Formula; Case; Method; Remark; Result
HfF₄ (100) surface; reaction Hf(NMe2)2* + 2 F* → Hf vacancy + HfF2(NMe2)2(g) at a top Hf atom (originally bonded to 6 F), 1.52 nm² surface cell; HSE06-D3(BJ)//r²SCAN+rVV10; "not checked against measurements; a state may be metastable"; E_des(etch product) 3.75 eV
bare (001)-oriented C54 TiSi₂ compared to amorphous SiO₂ having 4.1 OH sites per square nanometer; "initial uptake of tricarbonyl(trimethylenemethane)ruthenium after the inhibitor butylphosphonic acid (100 Pa; a full layer wherever it stays), precursor gas at 10 Pa"; transition-state theory on r²SCAN+rVV10 (no better than guessing on published processes); "this method missed its lab check on sticking probabilities; first steps on ideal surfaces, not a film's selectivity; one patch of a glass that a learned potential made; the reference surface relaxed to a lower form; the slab has a lower form; this approach missed its lab check on selectivity; uptake on SiO2 may be too high; uptake on TiSi2(001) may be too low"; "log₁₀ of the uptake selectivity ratio, TiSi₂(001) over SiO₂, at 150 °C -4.8; log₁₀ of the uptake selectivity ratio, TiSi₂(001) over SiO₂, at 250 °C -4.0; log₁₀ of the uptake selectivity ratio, TiSi₂(001) over SiO₂, at 350 °C -3.4"
an isolated pair of neutral Mn and Bi atoms; lowest electronic state found, relative to the separate atoms; scalar-relativistic ωB97M-V; "not checked against measurements; lacks spin-orbit coupling, which matters here"; "two-body interaction energy at 1 Å separation 199.9 eV; two-body interaction energy at 1.1 Å separation 132.5 eV; two-body interaction energy at 1.2 Å separation 88.23 eV; two-body interaction energy at 1.3 Å separation 58.65 eV; two-body interaction energy at 1.4 Å separation 39.30 eV; two-body interaction energy at 1.5 Å separation 26.02 eV"
isolated neutral N–Zn diatomic system; lowest-lying state found, central collision (b = 0), energy in the centre-of-mass frame; scalar-relativistic r²SCAN; not checked against measurements; "minimum approach distance at an energy of 1000 eV 0.3755 Å; minimum approach distance at an energy of 3000 eV 0.2321 Å"